Calculated properties

Crystal & System & Functional & Remark & Shortest lattice constant [Å] & Middle lattice constant [Å] & Longest lattice constant [Å] & Volume per formula unit [Å³] & Largest displacement from an ideal site [Å] \\
\hline
anatase cell of 16 TiO₂ units in which tungsten replaces 1 of the titanium atoms and nitrogen replaces 2 of the oxygen atoms & lowest-energy configuration found, zero stress, space group Pm & r²SCAN+rVV10 & not checked against measurements & 3.765 & 3.817 & 9.522 & 34.21 & 0.26 \\